Computed values

Q: What does r²SCAN on HSE06 geometries give for Ag on the Si site (Ag_Si) in low quartz (SiO₂) (-2 charge state, S = 1/2, symmetry close to C2)?
A: The net spin on all the Ag atoms is 0.54 electrons, the net spin on all the O atoms is 0.45 electrons and the net spin on all the Si atoms is 0.01 electrons.